HSE06 gives a (100)-oriented surface of Ca2SiSe4 (space group Pnma, #62) (Ca termination above 2 Se, from the bulk band edges) an ionization potential of 3.80 eV.
DD-RSH-CAM gives Zn on Se's site in Zn3BeSe4 (space group P-43m) a (+2/+1) defect level above the top of the valence band of 1.82 eV, a (+2/+1) defect level below the bottom of the conduction band of 1.78 eV, a (+1/0) defect level above the top of the valence band of 2.11 eV, a (+1/0) defect level below the bottom of the conduction band of 1.49 eV, a (0/-1) defect level above the top of the valence band of 2.76 eV and a (0/-1) defect level below the bottom of the conduction band of 0.85 eV.
r2SCAN+rVV10 with HSE06 band edges gives H_{i} in ordered In0.875Ga0.125P (space group F-43m, #216) (in the growth that favours it most) a defect formation energy of the +1 charge state for E_F at the valence band edge of 0.78 eV and a defect formation energy of the -1 charge state for E_F at the valence band edge of 3.14 eV.
r2SCAN+U gives a (001)-oriented surface of FeBaKO3 (space group Cmce, #64) (O termination above Ba) an energy of filled surface states above the top of the valence band of 0.23 eV and an average surface stress (f_xx + f_yy)/2 (positive in tension) of 1.1 N/m.
r2SCAN gives the (100) surface of KH2PO4 (space group Fdd2) (ending in O over HO, from the bulk band edges) an ionization potential of 7.77 eV.
r2SCAN+rVV10 predicts that Bi2Pb4S7 (space group R-3m, #166) has an exfoliation energy of 17.7 meV/Å², an E_exfoliation of 20 meV/atom, a monolayer ionization energy of 6.03 eV and a χ (monolayer) of 5.19 eV.
r2SCAN predicts that neutral V_{N} in Ta5N6 (space group P63/mcm, #193) (N-rich) has an E_f of 2.62 eV.
r2SCAN gives sulfur hopping between interstitial positions in BN (boron nitride) (space group P63/mmc, #194) (hexagonal, -2 charge state) a migration barrier in the (0 0 1) plane of 0.91 eV.